{"compound": "MgCdSSe", "space_group": "P3m1", "system": "-1.5% biaxial strain in the (0001) plane, other dimensions held", "method": "PBEsol+D3", "elastic strain energy [meV atom⁻¹]": 4.785, "average in-plane stress (tensile positive) [GPa]": -2.140}
{"compound": "In2Ga3AlAs6", "space_group": "No. 156", "method": "sX-LDA", "calculated E_g [eV]": 0.56}
{"compound": "ScZrNi2", "space_group": "No. 225", "method": "PBEsol", "remark": "without LO-TO splitting", "highest-frequency Γ mode without LO–TO splitting [1/cm]": 241}
{"compound": "ZnO", "space_group": "No. 186", "system": "+0.5% isotropic strain within the (11-20) plane", "method": "PBEsol", "remark": "without LO-TO splitting", "highest-frequency Γ mode without LO–TO splitting [1/cm]": 539}
{"compound": "V6MoW3", "space_group": "No. 38", "system": "with the lattice vectors of Nb6MoW3", "method": "SG4", "electronic density of states near the Fermi level (within about 0.2 eV) [states/eV per atom]": 1.297}
{"compound": "Mg2CdHg4Te7", "space_group": "No. 160", "method": "mTASK", "electron effective mass m* [mₑ]": 0.06}
{"compound": "AgAlO2", "space_group": "P63/mmc", "system": "+3.38% shear strain between [11-20] and [0001]", "method": "MACE-MPA-0 (machine-learned potential)", "elastic strain energy [meV atom⁻¹]": 1.312, "shear stress τ [GPa]": 1.078}
{"compound": "InGeBi", "space_group": "No. 8", "method": "HSE06", "average volume per atom [Å3/atom]": 25.8}
{"compound": "RbLiMoO4", "space_group": "No. 82", "method": "AM05", "ΔE_f [eV atom⁻¹]": -2.20}
{"compound": "MgZrIrNi", "space_group": "F-43m", "method": "r2SCAN-L", "ΔE_f [eV atom⁻¹]": -0.59}
{"compound": "Ti2Pd2NiCuZn2", "space_group": "No. 115", "method": "PET-OMat-S (machine-learned potential)", "elastic tensor component C44 [GPa]": 61.69, "polycrystalline Poisson's ratio ν (Hill average)": 0.429, "v_L (polycrystal) [km/s]": 4.552, "polycrystalline shear wave velocity [km/s]": 1.608, "θ_D from elastic constants [K]": 224.7}
{"compound": "InB5Sb6", "space_group": "No. 156", "method": "PBEsol", "ΔE_f [eV atom⁻¹]": 0.38}
{"compound": "TiMo5", "space_group": "P-3m1", "method": "r2SCAN", "e-ph resistivity at 300 K (I ∥ ab) [micro-ohm cm]": 5.907, "ρ_c (phonon-limited, 300 K) [micro-ohm cm]": 6.819, "electron-phonon interaction constant lambda": 0.267, "electron mean free path (EMFP) at 300 K [nm]": 14.90}
{"compound": "Ta4W5", "space_group": "No. 164", "method": "r2SCAN", "lowest q = 0 optical phonon frequency ν_opt (minus sign if imaginary) [1/cm]": 106.9}
{"compound": "Fr2Li3Br5", "space_group": "C2/m", "method": "r2SCAN", "density [g/cc]": 4.419, "mean nearest-neighbor separation [Å]": 2.773, "a-axis lattice constant [Å]": 16.08, "lattice constant b [Å]": 4.386, "cell parameter along the c axis [Å]": 10.15, "conventional unit-cell parameter β [°]": 114.6}
{"compound": "Rh2In3", "space_group": "No. 164", "system": "uniaxial strain ε = -1.6% along [0001]", "method": "PBEsol", "remark": "without LO-TO splitting", "highest-frequency Γ mode without LO–TO splitting [1/cm]": 217}